{"formula": "a-InGaZnO4 at a low density of 5.24 g/cm³", "case": "O atom (of a hydroxyl; neighbours Zn at 2.01 Å (which has 4 O), Zn at 2.06 Å (5 O), In at 2.45 Å (6 O); H at 0.975 Å; 0.98 Å from the defect) at interstitial H (charge -1; as a hydroxyl; nearest metals Ga at 2.4 Å, Zn at 2.5 Å, Zn at 2.5 Å, In at 2.6 Å and In at 3.1 Å)", "xc": "LAK on r²SCAN geometries", "remark": "such values missed their lab check; a learned potential made the glass; metals trap two of the electrons, and in HSE06 such forms are almost never as stable as charge +1; includes a lasting rearrangement of the glass", "oxygen-17 quadrupolar coupling C_Q [MHz]": -6.32, "EFG asymmetry parameter η": 0.04}